a free-standing (10-10) film of 6 cation layers cut from wurtzite (P63mc) ZnO, 2×1 cell, bare, doped with 1 Be for Zn per 34 Å² cell, dopants in the outermost cation layer / r2SCAN+rVV10 (remark: this method missed its lab check) / energy change on moving Be from the film's middle to the site, negative if favorable -0.337 eV per Be
a free-standing (101) film of 6 cation layers cut from anatase (I41/amd) TiO2, 2×1 cell, bare, doped with 1 Be for Ti and 1 O vacancy per 39 Å² cell, dopants in the outermost cation layer / r2SCAN+rVV10 (remark: this method missed its lab check) / energy change on moving Be from the film's middle to the site, negative if favorable -1.061 eV per Be